DFT results

According to r²SCAN+rVV10, InMn₂NaTe₄ (space group I-42m) has a total magnetic moment per atom of 0.00 Bohr magnetons per atom.

At the PBEsol+D3(BJ) level, kesterite Cu₂HgSe₄Sn shows a B_0 of 64 GPa.

According to DFT-PBE, tetragonal O₃SnSr (remark: without LO-TO splitting) has a highest phonon wavenumber at q = 0 (without LO–TO splitting) of 708 1/cm.

At the DFT-PBE level, Re₃VZr₂ (space group P6₃/mmc) shows a largest atomic spin magnetic moment of 0.000 Bohr magnetons.

According to DFT-PBEsol, N₂RuW (space group P3m1) (remark: doubtful: it includes the strain energy of another functional's geometry) has an E_f of 0.04 eV/atom.

According to optB88-vdW, Cd3Hg3SSe5 (space group P3m1) has a calculated E_g of 0.00 eV.

According to PBE+D3(BJ), BLiS₂ (space group R3m) has a direction-averaged hole mass m_h (harmonic mean) of 0.798 m0.

According to PBE+U, Sb2V4O11 (space group C2/m) has an average volume per atom of 12.2 Å³/atom.